First-principles data

tetragonal magnesium gallium telluride (MgGa2Te4) in I-42m, no. 121 by rev-vdW-DF2 → net magnetic moment μ 0.0 μ_B/atom